Computed values

B20 CoSi, Co-on-Si antisite defect (CoSi) | DFT (PBEsol) (remark: not checked against measurements) | lowest principal value of the elastic dipole (positive if it expands the crystal) -0.1 eV | middle principal value of the elastic dipole (positive if it expands the crystal) -0.1 eV | highest principal value of the elastic dipole (positive if it expands the crystal) 5.3 eV
beta-Ga2O3 (C2/m), vacancy–vacancy complex (VGa–VO), in its lowest form at each charge | r2SCAN meta-GGA (remark: not checked against measurements) | lowest principal value of the elastic dipole (positive if it expands the crystal) (charge -1, Fermi level at the valence band top) -12.6 eV | middle principal value of the elastic dipole (positive if it expands the crystal) (charge -1, Fermi level at the valence band top) 1.4 eV | highest principal value of the elastic dipole (positive if it expands the crystal) (charge -1, Fermi level at the valence band top) 5.2 eV
beta-Si3N4, Al substituting for Si (AlSi), in its lowest form at each charge | DD-r²SCAN (remark: not checked against measurements) | lowest principal value of the elastic dipole (positive if it expands the crystal) (charge -1, Fermi level at the valence band top) 5.7 eV | middle principal value of the elastic dipole (positive if it expands the crystal) (charge -1, Fermi level at the valence band top) 8.3 eV | highest principal value of the elastic dipole (positive if it expands the crystal) (charge -1, Fermi level at the valence band top) 9.6 eV
monoclinic HfO2 (P21/c), interstitial Ag, in its lowest form at each charge | r2SCAN meta-GGA (remark: the supercell may bias an open shell's anisotropy; not checked against measurements) | lowest principal value of the elastic dipole (positive if it expands the crystal) (charge +2, Fermi level at the valence band top) 6.7 eV | middle principal value of the elastic dipole (positive if it expands the crystal) (charge +2, Fermi level at the valence band top) 17.5 eV | highest principal value of the elastic dipole (positive if it expands the crystal) (charge +2, Fermi level at the valence band top) 19.9 eV
zinc-blende GaAs, O interstitial defect (O_i), in its lowest form at each charge | DD-r²SCAN | lowest principal value of the elastic dipole (positive if it expands the crystal) (charge 0) 2.5 eV | middle principal value of the elastic dipole (positive if it expands the crystal) (charge 0) 2.7 eV | highest principal value of the elastic dipole (positive if it expands the crystal) (charge 0) 13.3 eV
4H-SiC (P63mc), S on Si's site, in its lowest form at each charge | HSE06 hybrid DFT (remark: not checked against measurements) | lowest principal value of the elastic dipole (positive if it expands the crystal) (charge 0) -2.4 eV | middle principal value of the elastic dipole (positive if it expands the crystal) (charge 0) 1.1 eV | highest principal value of the elastic dipole (positive if it expands the crystal) (charge 0) 17.3 eV
CuAu-I ordered InGaAs2 (P-4m2), W on Ga's site, an ordered alloy, in its lowest form at each charge | DD-r²SCAN (remark: not checked against measurements) | lowest principal value of the elastic dipole (positive if it expands the crystal) (charge +1, Fermi level at the valence band top) -0.1 eV | middle principal value of the elastic dipole (positive if it expands the crystal) (charge +1, Fermi level at the valence band top) 3.0 eV | highest principal value of the elastic dipole (positive if it expands the crystal) (charge +1, Fermi level at the valence band top) 3.0 eV
HfZrO4 (Pc), W on Hf's site next to interstitial H, an ordered alloy, in its lowest form at each charge | DD-r²SCAN (remark: the supercell may bias an open shell's anisotropy; not checked against measurements) | lowest principal value of the elastic dipole (positive if it expands the crystal) (charge +1, Fermi level at the valence band top) -5.7 eV | middle principal value of the elastic dipole (positive if it expands the crystal) (charge +1, Fermi level at the valence band top) 0.0 eV | highest principal value of the elastic dipole (positive if it expands the crystal) (charge +1, Fermi level at the valence band top) 2.1 eV
diamond-cubic Ge (Fd-3m), B on Ge's site next to interstitial F, in its lowest form at each charge | r2SCAN meta-GGA (remark: the pair may not be bound) | lowest principal value of the elastic dipole (positive if it expands the crystal) (charge -2, Fermi level at the valence band top) -6.6 eV | middle principal value of the elastic dipole (positive if it expands the crystal) (charge -2, Fermi level at the valence band top) -6.2 eV | highest principal value of the elastic dipole (positive if it expands the crystal) (charge -2, Fermi level at the valence band top) -5.6 eV
wurtzite GaN (P63mc), O interstitial defect (O_i), in its lowest form at each charge | HSE06 hybrid DFT (remark: not checked against measurements) | lowest principal value of the elastic dipole (positive if it expands the crystal) (charge -2, Fermi level at the valence band top) 11.1 eV | middle principal value of the elastic dipole (positive if it expands the crystal) (charge -2, Fermi level at the valence band top) 11.1 eV | highest principal value of the elastic dipole (positive if it expands the crystal) (charge -2, Fermi level at the valence band top) 17.5 eV
corundum (Al2O3), Ni substituting for Al (NiAl), in its lowest form at each charge | DD-r²SCAN (remark: the supercell may bias an open shell's anisotropy; not checked against measurements) | lowest principal value of the elastic dipole (positive if it expands the crystal) (charge 0) -0.3 eV | middle principal value of the elastic dipole (positive if it expands the crystal) (charge 0) 0.0 eV | highest principal value of the elastic dipole (positive if it expands the crystal) (charge 0) 6.6 eV
cubic Sc2O3 (Ia-3), F on O's site next to interstitial H, in its lowest form at each charge | DD-r²SCAN (remark: the pair may not be bound; not checked against measurements) | lowest principal value of the elastic dipole (positive if it expands the crystal) (charge +2, Fermi level at the valence band top) 3.0 eV | middle principal value of the elastic dipole (positive if it expands the crystal) (charge +2, Fermi level at the valence band top) 4.8 eV | highest principal value of the elastic dipole (positive if it expands the crystal) (charge +2, Fermi level at the valence band top) 7.2 eV
A-type La2O3, Mn substituting for La (MnLa), in its lowest form at each charge | HSE06 hybrid DFT (remark: the supercell may bias an open shell's anisotropy; not checked against measurements) | lowest principal value of the elastic dipole (positive if it expands the crystal) (charge -1, Fermi level at the valence band top) -3.4 eV | middle principal value of the elastic dipole (positive if it expands the crystal) (charge -1, Fermi level at the valence band top) -3.3 eV | highest principal value of the elastic dipole (positive if it expands the crystal) (charge -1, Fermi level at the valence band top) 0.7 eV
wurtzite BeO (P63mc), interstitial H, in the lowest form on its migration path | HSE06 hybrid DFT (remark: a rival form or path lies close; not checked against measurements) | lowest principal value of the elastic dipole (positive if it expands the crystal) (charge +1, Fermi level at the valence band top) 3.3 eV | middle principal value of the elastic dipole (positive if it expands the crystal) (charge +1, Fermi level at the valence band top) 3.3 eV | highest principal value of the elastic dipole (positive if it expands the crystal) (charge +1, Fermi level at the valence band top) 12.9 eV
diamond cubic Si (Fd-3m), O interstitial defect (O_i), in the lowest form on its migration path | HSE06 hybrid DFT (remark: the same calculation in r2SCAN missed its lab check) | lowest principal value of the elastic dipole (positive if it expands the crystal) (charge 0) 2.6 eV | middle principal value of the elastic dipole (positive if it expands the crystal) (charge 0) 2.6 eV | highest principal value of the elastic dipole (positive if it expands the crystal) (charge 0) 17.9 eV
C54 TiSi2, C substituting for Si (CSi) | r2SCAN meta-GGA (remark: not checked against measurements) | lowest principal value of the elastic dipole (positive if it expands the crystal) -11.1 eV | middle principal value of the elastic dipole (positive if it expands the crystal) -6.0 eV | highest principal value of the elastic dipole (positive if it expands the crystal) -1.6 eV
alpha-quartz GeO2, Al substituting for Ge (AlGe), in its lowest form at each charge | HSE06 hybrid DFT (remark: the supercell may bias an open shell's anisotropy; not checked against measurements) | lowest principal value of the elastic dipole (positive if it expands the crystal) (charge +1, Fermi level at the valence band top) 0.2 eV | middle principal value of the elastic dipole (positive if it expands the crystal) (charge +1, Fermi level at the valence band top) 0.3 eV | highest principal value of the elastic dipole (positive if it expands the crystal) (charge +1, Fermi level at the valence band top) 2.8 eV
zincite (ZnO), Ti–vacancy complex (TiZn–VZn), in the lowest form on its migration path | HSE06 hybrid DFT (remark: a rival form or path lies close; not checked against measurements) | lowest principal value of the elastic dipole (positive if it expands the crystal) (charge 0) 2.1 eV | middle principal value of the elastic dipole (positive if it expands the crystal) (charge 0) 4.2 eV | highest principal value of the elastic dipole (positive if it expands the crystal) (charge 0) 4.8 eV
MgO (Fm-3m), F on O's site next to interstitial H, in its lowest form at each charge | DD-r²SCAN (remark: the pair may not be bound; not checked against measurements) | lowest principal value of the elastic dipole (positive if it expands the crystal) (charge +2, Fermi level at the valence band top) 4.9 eV | middle principal value of the elastic dipole (positive if it expands the crystal) (charge +2, Fermi level at the valence band top) 10.3 eV | highest principal value of the elastic dipole (positive if it expands the crystal) (charge +2, Fermi level at the valence band top) 10.6 eV
quartz (SiO2) (P3221), P interstitial defect (P_i), in the lowest form on its migration path | DFT (PBEsol) (remark: a rival form or path lies close; not checked against measurements) | lowest principal value of the elastic dipole (positive if it expands the crystal) (charge -1, Fermi level at the valence band top) 1.8 eV | middle principal value of the elastic dipole (positive if it expands the crystal) (charge -1, Fermi level at the valence band top) 9.6 eV | highest principal value of the elastic dipole (positive if it expands the crystal) (charge -1, Fermi level at the valence band top) 13.1 eV
c-BN, vacancy on the N sublattice (VN), in its lowest form at each charge | DD-r²SCAN (remark: not checked against measurements) | lowest principal value of the elastic dipole (positive if it expands the crystal) (charge 0) -8.7 eV | middle principal value of the elastic dipole (positive if it expands the crystal) (charge 0) -8.7 eV | highest principal value of the elastic dipole (positive if it expands the crystal) (charge 0) 8.0 eV
zircon-type ZrSiO4, F–H complex (F_O–H_i), in its lowest form at each charge | r2SCAN meta-GGA (remark: the supercell may bias an open shell's anisotropy; not checked against measurements) | lowest principal value of the elastic dipole (positive if it expands the crystal) (charge -1, Fermi level at the valence band top) 4.4 eV | middle principal value of the elastic dipole (positive if it expands the crystal) (charge -1, Fermi level at the valence band top) 6.6 eV | highest principal value of the elastic dipole (positive if it expands the crystal) (charge -1, Fermi level at the valence band top) 14.7 eV
bcc W, Cu–vacancy complex (CuW–VW), in the lowest form on its migration path | r2SCAN meta-GGA (remark: the same calculation in PBEsol missed its lab check) | lowest principal value of the elastic dipole (positive if it expands the crystal) -18.0 eV | middle principal value of the elastic dipole (positive if it expands the crystal) -16.5 eV | highest principal value of the elastic dipole (positive if it expands the crystal) -16.5 eV
zinc-blende SiGe (F-43m), interstitial C, an ordered alloy, in its lowest form at each charge | HSE06 hybrid DFT (remark: not checked against measurements) | lowest principal value of the elastic dipole (positive if it expands the crystal) (charge 0) -5.1 eV | middle principal value of the elastic dipole (positive if it expands the crystal) (charge 0) 4.9 eV | highest principal value of the elastic dipole (positive if it expands the crystal) (charge 0) 15.0 eV
diamond (C), substitutional Mg (MgC), in its lowest form at each charge | DD-r²SCAN | lowest principal value of the elastic dipole (positive if it expands the crystal) (charge -1, Fermi level at the valence band top) 26.5 eV | middle principal value of the elastic dipole (positive if it expands the crystal) (charge -1, Fermi level at the valence band top) 34.6 eV | highest principal value of the elastic dipole (positive if it expands the crystal) (charge -1, Fermi level at the valence band top) 34.6 eV
sphalerite ZnTe, H interstitial defect (H_i), in the lowest form on its migration path | r2SCAN meta-GGA (remark: a rival form or path lies close; not checked against measurements) | lowest principal value of the elastic dipole (positive if it expands the crystal) (charge -1, Fermi level at the valence band top) 0.5 eV | middle principal value of the elastic dipole (positive if it expands the crystal) (charge -1, Fermi level at the valence band top) 1.8 eV | highest principal value of the elastic dipole (positive if it expands the crystal) (charge -1, Fermi level at the valence band top) 2.1 eV
bixbyite In2O3, Cd substituting for In (CdIn), in its lowest form at each charge | HSE06 hybrid DFT (remark: not checked against measurements) | lowest principal value of the elastic dipole (positive if it expands the crystal) (charge -1, Fermi level at the valence band top) 3.7 eV | middle principal value of the elastic dipole (positive if it expands the crystal) (charge -1, Fermi level at the valence band top) 4.9 eV | highest principal value of the elastic dipole (positive if it expands the crystal) (charge -1, Fermi level at the valence band top) 5.2 eV
tetragonal MoSi2, Sb substituting for Mo (SbMo) | RPBE (remark: not checked against measurements) | lowest principal value of the elastic dipole (positive if it expands the crystal) 18.1 eV | middle principal value of the elastic dipole (positive if it expands the crystal) 21.9 eV | highest principal value of the elastic dipole (positive if it expands the crystal) 21.9 eV
L12 Al3Sc, S substituting for Al (SAl) | r2SCAN meta-GGA (remark: not checked against measurements) | lowest principal value of the elastic dipole (positive if it expands the crystal) -2.1 eV | middle principal value of the elastic dipole (positive if it expands the crystal) -2.1 eV | highest principal value of the elastic dipole (positive if it expands the crystal) 7.9 eV
InGaZnO4 (P2/m), Li on Zn's site next to N on O's site, with its cations ordered, in its lowest form at each charge | r2SCAN meta-GGA (remark: the pair may not be bound; not checked against measurements) | lowest principal value of the elastic dipole (positive if it expands the crystal) (charge -2, Fermi level at the valence band top) -8.1 eV | middle principal value of the elastic dipole (positive if it expands the crystal) (charge -2, Fermi level at the valence band top) -0.5 eV | highest principal value of the elastic dipole (positive if it expands the crystal) (charge -2, Fermi level at the valence band top) 2.9 eV
CaF2-type NiSi2, Y substituting for Ni (YNi) | DFT (PBEsol) (remark: not checked against measurements) | lowest principal value of the elastic dipole (positive if it expands the crystal) 2.0 eV | middle principal value of the elastic dipole (positive if it expands the crystal) 29.9 eV | highest principal value of the elastic dipole (positive if it expands the crystal) 29.9 eV
wurtzite AlN, Li–H complex (Li_Al–H_i), in its lowest form at each charge | DD-r²SCAN (remark: not checked against measurements) | lowest principal value of the elastic dipole (positive if it expands the crystal) (charge 0) 6.1 eV | middle principal value of the elastic dipole (positive if it expands the crystal) (charge 0) 8.6 eV | highest principal value of the elastic dipole (positive if it expands the crystal) (charge 0) 9.4 eV